Simulation summary

La2Ru2Zn (Immm) was studied in vdW-DF-cx, where its computed VBM–CBM gap equals 0.0 eV.

CsLiGeF6 (P312) was studied in GGA-PBEsol, where its computed VBM–CBM gap equals 6.2 eV.

Within r2SCAN+SOC, InGa5As6 (P3m1) is found to have a computed VBM–CBM gap of 0.4 eV.

Within HSE, AuNa2Ag (I-4m2) is found to have a computed VBM–CBM gap of 0.0 eV.